First-principles data

Crystal  Symmetry  Theory  R at λ = 450 nm [%]  R at λ = 550 nm [%]  R at λ = 633 nm [%]  R at λ = 650 nm [%]
CaHfPd6  P4/mmm  DFT (r2SCAN)  58  58  52  51
Zr3SiN  Cmcm  DFT (r2SCAN)  47  46  48  48
Ba2PdCu3  Fmmm  DFT (r2SCAN)  48  44  46  46
Ir2HfSn  P63/mmc  DFT (r2SCAN)  49  45  44  43